Simulation summary

revPBE run on Hg2SSe [R-3m] finished: DOS within ~0.2 eV of EF = 0.469 states/eV per atom, ⟨vF⟩ = 4.858 10⁵ m/s
PBEsol run on TiTaN2 [P-6m2], at 2 GPa finished: DOS within ~0.2 eV of EF = 0.434 states/eV per atom, ⟨vF⟩ = 3.903 10⁵ m/s
PBEsol run on Au2Cu2InSn [I4mm] finished: DOS within ~0.2 eV of EF = 0.295 states/eV per atom
PBEsol run on MoVN2 [#123] finished: DOS within ~0.2 eV of EF = 0.816 states/eV per atom, ⟨vF⟩ = 3.925 10⁵ m/s
PW91 run on fluorite-type NiSi2 finished: DOS within ~0.2 eV of EF = 0.304 states/eV per atom, ⟨vF⟩ = 6.903 10⁵ m/s
PBE run on Si2CGe [#8] finished: DOS within ~0.2 eV of EF = 0.127 states/eV per atom
LDA run on CoAuAg2 [Pmm2], on the lattice of IrAuAg2 finished: DOS within ~0.2 eV of EF = 1.109 states/eV per atom, spin polarization around the Fermi energy = -74.08 %, largest on-site spin moment = 1.809 Bohr magnetons
r2SCAN run on Zr2CN [#123] finished: DOS within ~0.2 eV of EF = 0.237 states/eV per atom, ⟨vF⟩ = 8.479 10⁵ m/s